{"compound": "CF3COOH adsorbed on the clean m-HfO2(-111) surface", "system": "coverage 0.76 per nm², reacted: split into C2O2F3 (on Hf) and H (on O), 1 O-H bond opened", "method": "rev-vdW-DF2//r²SCAN+rVV10", "remark": "not checked against measurements; other products may be lower", "E_ads for reactive adsorption from the gas phase (negative if exothermic) [eV]": -2.70}